1. MeSH adsorbed on amorphous Al2O3 with 7.2 OH per nm², molecular adsorbate, areal density 0.90 nm⁻²: r²SCAN+rVV10 (remark: one small patch, and a learned potential made the glass; the surface is metastable, as it has a lower form) shortest bond from adsorbate S to surface Al 2.56 Å, largest change in S-C bond length on adsorption 0.005 Å, largest change in C-H bond length on adsorption 0.002 Å, largest change in S-H bond length on adsorption 0.002 Å